Calculated properties

| Compound | Space group | Case | Method | Remark | Sb 3d BE shift vs. pristine crystal [eV] |
|---|---|---|---|---|---|
| zinc-blende GaSb | F-43m | Ga on Sb's site next to interstitial H, charge -1, atom: Sb with 4 Ga at 2.64 to 2.68 Å, 4.0 Å from the defect | PBEsol ΔSCF on r2SCAN geometries | such values missed their lab check, which had only other elements; one k-point can split like atoms by about 0.3 eV | -0.26 |